Computed values

compound  symmetry  case  functional  principal ¹³C hyperfine value (smallest in size) [MHz]  principal ¹³C hyperfine value (middle in size) [MHz]  principal ¹³C hyperfine value (largest in size) [MHz]  core-polarization part of the isotropic ¹³C hyperfine coupling [MHz]
4H-silicon carbide  P6₃mc  C-vacancy pair (C(Si)–V(Si)), 4H polytype, charge -3, spin 1/2, on the hexagonal site of Si and the quasi-cubic site of Si, about Cs symmetry, nucleus: C with 1 C at 1.57 Å and 2 Si at 1.88 Å, with the most spin  HSE06  57.7  59.4  259  -77.9
cubic diamond (carbon)  -  Mg at a substitutional site (Mg(C)), charge -1, spin 1/2, about C3v symmetry, nucleus: C with 4 C at 1.52 to 1.55 Å, 2.29 Å from the atom with the most spin, mean of 3 alike  HSE06  28.9  29.3  46.1  -5.28